Within rev-vdW-DF2//r2SCAN+rVV10, the reaction HfCl4 → HfCl3* + Cl* at a full inhibitor layer of ethanol (bound by EtOH → C2H5O* + ½ H2; 6.7 per nm²) on bare W(110) (1.48 nm² cell) (remark: not checked against measurements; includes a rearrangement of the surface; the inhibitors move aside, over an unknown barrier; the top may be a constrained point on the way into the layer) is found to have an E_TS relative to the separated reactants of 0.92 eV and a change in transition-state energy due to the inhibitor (inhibited − uninhibited, most favorable site on each) of 3.54 eV.
The reaction MoCl5 → MoCl5* (between the inhibitors) at a full inhibitor layer of ethanol (bound by EtOH → C2H5O* + ½ H2; 5.7 per nm²) on clean Ru(0001) (supercell area of 1.57 nm²) was studied in rev-vdW-DF2//r2SCAN+rVV10 (remark: not checked against measurements; the inhibitors move aside, over an unknown barrier; the top may be a constrained point on the way into the layer), where its E_TS relative to the separated reactants equals -1.10 eV.
The reaction O-H* + HfCp(NMe2)3 → O-Hf(C5H5)(NMe2)2* + HNMe2 (HfCp(NMe2)3 = (cyclopentadienyl)tris(dimethylamido)hafnium) at a full inhibitor layer of butyltrihydroxysilane (bound by Si(nBu)(OH)3 + H* → SiC4H11O2* + H2O; 2.8 per nm²) on a-SiO2 with a surface OH coverage of 4.1 per nm² (supercell area of 1.45 nm²) was studied in optB88-vdW//r2SCAN+rVV10 (remark: not checked against measurements; an unconfirmed saddle; one patch of a glass that a learned potential made; the slab has a lower form), where its E_TS relative to the separated reactants equals -0.10 eV, its activation barrier from the adsorbed state equals 1.22 eV and its change in transition-state energy due to the inhibitor (inhibited − uninhibited, most favorable site on each) equals 1.80 eV.
Within rev-vdW-DF2 on r2SCAN+rVV10 geometries, the reaction P-O + HCl → P-Cl + H-O of one molecule with one P-O bond in P-doped amorphous SiO2 (PSG) with eight Si atoms for every P atom (simulation cell Si32P4O74) (for cleavage of an individual 1.58 Å P–O bond chosen for a low-lying transition state, target P bearing 4 O, departing O shared by 1 P and 1 Si, bridging angle 137°) (remark: barely checked against measurements; the glass is a bond-switching model; other bonds change too; probably about 0.2 eV too low, to judge by coupled cluster on molecules; the highest of 2 saddles) is found to have an E(TS) − E(free molecule) − E(empty glass) of 1.15 eV and an activation energy E_a from the lowest-energy pre-reaction state at the bond of 1.23 eV.
Within optB88-vdW//r2SCAN+rVV10, the reaction O-H* + MoCl5 → O-MoCl4* + HCl at a full inhibitor layer of bis(dimethylamino)dimethylsilane (bound by SiMe2(NMe2)2 + H* → SiC4H12N* + C2H7N; 3.1 per nm²), less one molecule per cell, on a-Ta2O5 with a surface OH coverage of 4.7 per nm² (supercell area of 1.27 nm²) (remark: not checked against measurements; an unconfirmed saddle; one patch of a glass that a learned potential made; other bonds change too; the slab has a lower form) is found to have an E_TS relative to the separated reactants of -0.79 eV and a change in transition-state energy due to the inhibitor (inhibited − uninhibited, most favorable site on each) of 1.32 eV.
Within optB88-vdW//r2SCAN+rVV10, the reaction MoCl5 → MoCl4* + Cl* at a full inhibitor layer of phenol (bound by phenol → C6H5O* + ½ H2; 2.6 per nm²) on clean Mo(110) (supercell area of 1.54 nm²) (remark: not checked against measurements) is found to have an E_TS relative to the separated reactants of -0.70 eV and a reaction energy to the adsorbed products, relative to the separated reactants of -0.79 eV.
Within optB88-vdW//r2SCAN+rVV10, the reaction [C6H6N]* + Ru(EtCp)2 → EtCp* + [C6H6N]Ru(EtCp) (Ru(EtCp)2 = bis(ethylcyclopentadienyl)ruthenium) at a full inhibitor layer of aniline (bound by aniline → C6H6N* + ½ H2; 4.5 per nm²) on clean TiN(100) (supercell area of 1.78 nm²) (remark: not checked against measurements; from a constrained structure, not a true saddle) is found to have an E_TS relative to the separated reactants of 6.26 eV and an activation barrier from the adsorbed state of 6.97 eV.
The reaction [C4H9S]* + MoO2Cl2 → Cl* + [C4H9S]MoO2Cl at a full inhibitor layer of butanethiol (bound by BuSH + OH* → C4H9S* + H2O; 3.3 per nm²) on a-HfO2 with a surface OH coverage of 6.7 per nm² (supercell area of 1.19 nm²) was studied in HSE06-D3(BJ)//r2SCAN+rVV10 (remark: not checked against measurements; from a constrained structure, not a true saddle; one patch of a glass that a learned potential made; the constraint may raise the top; the products lie above the transition state), where its E_TS relative to the separated reactants equals -0.77 eV.
Within optB88-vdW//r2SCAN+rVV10, the reaction O-H* + HfCp2Me2 → O-Hf(C5H5)Me2* + CpH (HfCp2Me2 = bis(cyclopentadienyl)dimethylhafnium) on hydroxylated m-ZrO2(-111) surface (4.5 bridging OH/nm²) (supercell area of 1.33 nm²) (remark: r2SCAN+rVV10 missed its lab check on barriers; a lower path may exist) is found to have an E_TS relative to the separated reactants of -0.34 eV.
The reaction Ru(tmm)(CO)3 → Ru(tmm)(CO)2* + CO (Ru(tmm)(CO)3 = tricarbonyl(trimethylenemethane)ruthenium) at a full inhibitor layer of benzenethiol (bound by PhSH + NH2* → C6H5S* + NH3; 3.4 per nm²), less one molecule per cell, on a-Si3N4 with an areal density of 4.3 per nm² for NH2 and 4.3 per nm² for NH (supercell area of 1.16 nm²) was studied in HSE06-D3(BJ)//r2SCAN+rVV10 (remark: not checked against measurements; an unconfirmed saddle; its edge-sharing tetrahedra may be unusually reactive; one patch of a glass that a learned potential made; the slab has a lower form), where its E_TS relative to the separated reactants equals 1.79 eV, its activation barrier from the adsorbed state equals 2.36 eV and its change in transition-state energy due to the inhibitor (inhibited − uninhibited, most favorable site on each) equals 0.95 eV.
Within HSE06-D3(BJ)//r2SCAN+rVV10, the reaction Cl* + Si2H6 → SiH3* + SiH3Cl on Cl/Si0.5Ge0.5(100)-(2×1) (two Cl per dimer, one on each atom) (supercell area of 1.22 nm²) (remark: r2SCAN+rVV10 missed its lab check on barriers; one random arrangement of the alloy) is found to have an E_TS relative to the separated reactants of 1.50 eV.
The reaction Hf(NMe2)4 → Hf(NMe2)3* + NMe2* (Hf(NMe2)4 = tetrakis(dimethylamido)hafnium) at a full inhibitor layer of pyridine (bound by pyridine → C5H4N* + H*; 3.8 per nm²), less one molecule per cell, on bare C54-TiSi2(001) (1.57 nm² cell) was studied in r2SCAN+rVV10 (remark: not checked against measurements; an unconfirmed saddle; the inhibitors move aside, over an unknown barrier; the slab has a lower form), where its E_TS relative to the separated reactants equals 1.95 eV, its activation barrier from the adsorbed state equals 2.90 eV and its change in transition-state energy due to the inhibitor (inhibited − uninhibited, most favorable site on each) equals 4.77 eV.
Within rev-vdW-DF2 on r2SCAN+rVV10 geometries, the reaction Si-N + H2O → Si-OH + H-N of one molecule with one Si-N bond in hydrogenated a-SiCN containing 39 atom % H (Si36N22C28H54 supercell) (single representative site, d(Si–N) = 1.77 Å, attacked Si coordination: 1 N + 3 C, leaving N coordination: 3 Si, ∠Si–N–Si = 113° and 119° to the breaking bond) (remark: barely checked against measurements; the glass is a bond-switching model; probably about 0.2 eV too low, to judge by coupled cluster on molecules) is found to have an E(TS) − E(free molecule) − E(empty glass) of 1.57 eV and an activation energy E_a from the lowest-energy pre-reaction state at the bond of 2.00 eV.
Within HSE06-D3(BJ)//r2SCAN+rVV10, the reaction O-H* + Ru(tmm)(CO)3 → O-Ru(CO)3(tmm·H)* (Ru(tmm)(CO)3 = tricarbonyl(trimethylenemethane)ruthenium) at a full inhibitor layer of butylphosphonic acid (bound by BuPO3H2 + OH* → PC4H10O3* + H2O; 1.4 per nm²), less one molecule per cell, on amorphous WO3 with an OH density of 4.1 nm⁻², as a model of native W oxide (supercell area of 1.46 nm²) (remark: not checked against measurements; from a constrained structure, not a true saddle; one patch of a glass that a learned potential made) is found to have an E_TS relative to the separated reactants of -0.06 eV, an activation barrier from the adsorbed state of 0.80 eV and a change in transition-state energy due to the inhibitor (inhibited − uninhibited, most favorable site on each) of -0.24 eV.
Within ωB97M-V//r2SCAN+rVV10, the reaction MoOCl4 → MoOCl3* + Cl* on amorphous Al2O3 with a surface F density of 7.2 nm⁻² (supercell area of 1.11 nm²) (remark: r2SCAN+rVV10 missed its lab check on barriers; one patch of a glass that a learned potential made; the slab has a lower form) is found to have an E_TS relative to the separated reactants of -0.80 eV.
The reaction AlMe3 → C3H8Al* + H* (by C-H scission; AlMe3 = trimethylaluminium) at a full inhibitor layer of butanethiol (bound by BuSH → C4H9S* + ½ H2; 6.1 per nm²), less one molecule per cell, on clean Cu(111) (supercell area of 1.48 nm²) was studied in r2SCAN+rVV10 (remark: not checked against measurements; an unconfirmed saddle), where its E_TS relative to the separated reactants equals 0.59 eV, its activation barrier from the adsorbed state equals 1.14 eV and its change in transition-state energy due to the inhibitor (inhibited − uninhibited, most favorable site on each) equals 0.68 eV.
Within PBE0-D3(BJ) on r2SCAN+rVV10 geometries, the reaction B-O + H2O → B-OH + H-O of one molecule with one B-O bond in B/P co-doped amorphous silica (3 B and 2 P per 14 Si, Si28B6P4O75 supercell) (local environment of one typical 1.38 Å bond: 3 O around the attacked B, 1 B and 1 P around the departing O, with a 142° bond angle at the latter) (remark: barely checked against measurements; the glass is a bond-switching model; probably about 0.2 eV too low, to judge by coupled cluster on molecules) is found to have an E(TS) − E(free molecule) − E(empty glass) of 0.97 eV and an activation energy E_a from the lowest-energy pre-reaction state at the bond of 1.40 eV.
Within r2SCAN+rVV10, the reaction Ge-O + HF → Ge-F + H-O of one molecule with one Ge-O bond in amorphous GeO2 (at one 1.76 Å bond picked for a low transition state, with the attacked Ge bonded to 4 O, and the leaving O to 2 Ge at an angle of 110° to the bond) (remark: barely checked against measurements; a learned potential made the glass; probably about 0.2 eV too low, to judge by coupled cluster on molecules; the attacked bond doesn't fully break) is found to have an E(TS) − E(free molecule) − E(empty glass) of -0.08 eV.
The reaction O-H* + Ru(EtCp)2 → O-Ru(EtCp)* + EtCpH (Ru(EtCp)2 = bis(ethylcyclopentadienyl)ruthenium) at a full inhibitor layer of bis(dimethylamino)dimethylsilane (bound by SiMe2(NMe2)2 + H* → SiC4H12N* + C2H7N; 2.0 per nm²), less one molecule per cell, on a-TiO2 with a surface OH coverage of 4.1 per nm² (supercell area of 1.46 nm²) was studied in r2SCAN+rVV10 (remark: not checked against measurements; from a constrained structure, not a true saddle; one patch of a glass that a learned potential made), where its E_TS relative to the separated reactants equals 0.24 eV, its activation barrier from the adsorbed state equals 1.25 eV and its change in transition-state energy due to the inhibitor (inhibited − uninhibited, most favorable site on each) equals -0.16 eV.
The reaction O-[C4H12NSi]* + Hf(NMe2)4 → O-Hf(NMe2)3* + [C4H12NSi]NMe2 (Hf(NMe2)4 = tetrakis(dimethylamido)hafnium) at a full inhibitor layer of bis(dimethylamino)dimethylsilane (bound by SiMe2(NMe2)2 + H* → SiC4H12N* + C2H7N; 1.4 per nm²) on Cu2O(100) with 5.6 bridging OH per nm² (a model of copper's native oxide) (1.43 nm² cell) was studied in optB88-vdW//r2SCAN+rVV10 (remark: not checked against measurements; a higher saddle may lie on the way; an unconfirmed saddle; other bonds change too), where its E_TS relative to the separated reactants equals 0.57 eV and its activation barrier from the adsorbed state equals 1.70 eV.
The reaction Si-O + HBr → Si-Br + H-O of one molecule with one Si-O bond in amorphous-phase Si2N2O (one bond chosen as representative, 1.6 Å long, coordination 3 O + 1 N at the attacked Si and 2 Si at the leaving O, angle at that O 145°) was studied in r2SCAN+rVV10 (remark: barely checked against measurements; a learned potential made the glass; other bonds change too; probably about 0.2 eV too low, to judge by coupled cluster on molecules; the attacked bond doesn't fully break), where its E(TS) − E(free molecule) − E(empty glass) equals 3.86 eV and its activation energy E_a from the lowest-energy pre-reaction state at the bond equals 1.00 eV.
The reaction Si-H* + Mo(NMe2)4 → Si-NMe2* + MoH(NMe2)3 (Mo(NMe2)4 = tetrakis(dimethylamido)molybdenum) on Si(100)-(2×1) with two H per dimer, one on each dimer atom (supercell area of 1.18 nm²) was studied in HSE06-D3(BJ)//r2SCAN+rVV10 (remark: r2SCAN+rVV10 missed its lab check on barriers; from a constrained structure, not a true saddle), where its E_TS relative to the separated reactants equals 0.38 eV.
Within r2SCAN+rVV10, the reaction Si-O + H2O → Si-OH + H-O of one molecule with one Si-O bond in organosilicate glass (SiCOH) with two methyl groups to three Si (modelled as Si27C18O45H54) (at one 1.63 Å bond picked as typical, with the attacked Si bonded to 3 O and 1 C, and the leaving O to 2 Si at an angle of 145° to the bond) (remark: barely checked against measurements; the glass is a bond-switching model; probably about 0.2 eV too low, to judge by coupled cluster on molecules) is found to have an E(TS) − E(free molecule) − E(empty glass) of 1.36 eV and an activation energy E_a from the lowest-energy pre-reaction state at the bond of 1.86 eV.